(110)-oriented intermetallic BaAu<sub>2</sub>InSn surface (P4/nmm, No. 129), 9.8 Å film by TASK → density of states N(E) averaged over approximately E<sub>F</sub> ± 0.2 eV 0.347 states/eV per atom
trichromium dicarbide (Cr<sub>3</sub>C<sub>2</sub>) (R-3c, No. 167), Fe at the Cr position, 1 in 24 by PBEsol (remark: doubtful: the cells may be in different spin or electronic states, so their differences needn't come from the stated change) → substitution energy E<sub>sub</sub> 0.39 eV
V<sub>4</sub>AuAlC<sub>2</sub> (vanadium gold aluminum carbide) (P-6m2, No. 187) by r²SCAN → density of states N(E) averaged over approximately E<sub>F</sub> ± 0.4 eV 0.557 states/eV per atom
Hf2Sn2PtSe10 (Cm), sheet, 2 layers by r²SCAN → electron affinity 4.91 eV
AgHg<sub>2</sub>InS<sub>4</sub> (silver mercury indium sulfide) (Cm, No. 8), (010) slab, 10.3 Å film by MS-PBEl (remark: doubtful: it includes the strain energy of another functional's geometry) → surface energy per unit area 0.11 J m⁻²
In6GaP4As3 (P1), neutral In vacancy (site 1 of 6), 28-atom cell by MVS → calculated largest E<sub>g</sub> near the Fermi energy 0.584 eV, calculated HOMO-LUMO gap 0.000 eV
(11-20)-oriented WC-type ZrSe surface (P-6m2, No. 187), 15.9 Å film by LDA → density of states N(E) averaged over approximately E<sub>F</sub> ± 0.2 eV 0.600 states/eV per atom
InGaTe<sub>3</sub> (indium gallium telluride) (P2<sub>1</sub>/c, No. 14), (001) slab, 11.0 Å film by r²SCAN → E<sub>vac</sub> − E<sub>VBM</sub> 5.34 eV